Computed values

formula, space group, system, method, DOS within ~0.4 eV of E_F [states/eV per atom]
InCuO, C2/c, 4 GPa, PBE+D3(BJ), 0.181